[r2SCAN+rVV10] Cu2Al2Te3Se (C2, no. 5): density = 5.23 g/cm³, energy above competing phases = 13 meV/atom, cohesive energy = 3.72 eV/atom
[r²SCAN] Sr4CdSi7 (P3m1): density = 3.78 g/cm³, cohesive energy = 3.81 eV/atom, states at Fermi level = 0.265 per eV per atom
[r²SCAN] Ga2Ti6O13 (C2/m, no. 12): density = 3.98 g/cm³, energy above competing phases = 121 meV/atom, cohesive energy = 6.27 eV/atom
[r²SCAN] CdInGeAsSeCl2 (P-3m1, no. 164): density = 4.53 g/cm³, energy above competing phases = 38 meV/atom, cohesive energy = 2.96 eV/atom